{"formula": "α-quartz SiO2", "sg": "P3221", "case": "Al on Si's site next to S on O's site, charge +2, spin 1/2, about C1 symmetry, nucleus: Si with 3 O at 1.58 to 1.59 Å and 1 S at 2.35 Å, 2.35 Å from the atom with the most spin", "xc": "HSE06", "remark": "the isotropic part lacks core polarization", "principal ²⁹Si hyperfine value (smallest in size) [MHz]": 18.4, "principal ²⁹Si hyperfine value (middle in size) [MHz]": 19.0, "principal ²⁹Si hyperfine value (largest in size) [MHz]": 20.9}